[HSE06-D3(BJ)//r²SCAN+rVV10 with a ωB97M-V cluster correction] Si(110):F (1 F per top Si), etch step (*Si)(*SiF)2SiF + H2O(g) → (*Si)(*SiF)SiF(OH) + *SiHF (H2O breaking the Si-Si chain bond), simulation cell of 1.25 nm² (remark: not checked against measurements): adsorption energy ΔE_ads of the unreacted species (more negative = more strongly bound) = -0.38 eV, ΔE_rxn from isolated reactants to product = -0.21 eV
[harmonic transition-state theory on RPBE//rev-vdW-DF2] surface reaction CCC(C)O_ads → CCCC_ads + O_ads on single-crystal Ru(101̄1): log10 of the forward rate constant in s⁻¹ at 200 °C = -4.4, log10 of the forward rate constant in s⁻¹ at 300 °C = -1.5, log10 of the forward rate constant in s⁻¹ at 400 °C = 0.5, log10 kb (s⁻¹ per site, unit coverages) at 300 °C = -2.6
[HSE06-D3//r²SCAN+rVV10] O₃ adsorbed on the clean GaN(101̄0) surface, not dissociated, surface concentration 1.01E14 cm-2 (remark: not checked against measurements; at best metastable, as a reacted form is lower in r2SCAN+rVV10): adsorption energy (negative if bound) = -2.70 eV
[harmonic transition-state theory on r²SCAN+rVV10//rev-vdW-DF2] surface reaction Ni(TMEDA)Cl₂(ads) + AlH(CH₃)₂(ads) → Ni(TMEDA)Cl(ads) + AlH(CH₃)₂Cl(ads) on NiAl(110) with Al/Ni termination, tmeda: tetramethylethylenediamine (remark: the same calculation in rev-vdW-DF2 missed its lab check on barriers; only an estimate, as no saddle converged; further bonds break past the saddle): log10 of the forward rate constant in s⁻¹ at 200 °C, per site at unit coverages = 7.8, log10 of the forward rate constant in s⁻¹ at 300 °C, per site at unit coverages = 8.4, log10 of the forward rate constant in s⁻¹ at 400 °C, per site at unit coverages = 8.9, log10 kb (s⁻¹ per site, unit coverages) at 300 °C = 9.1